formula  space group  method  net moment [μB/atom]
orthorhombic PbZrSi2O8  Pmma  r²SCAN+rVV10  0.00